DFT results

According to DFT (PBEsol), monoclinic hafnium tin sulfide (HfSnS₄) [Pc] (remark: without LO-TO splitting) has a highest-frequency Γ mode without LO–TO splitting of 358 1/cm.
At the PET-OMat-S (machine-learned potential) level, PdPtTe2 [P21/m] (remark: without LO-TO splitting) shows a highest-frequency Γ mode without LO–TO splitting of 182 1/cm.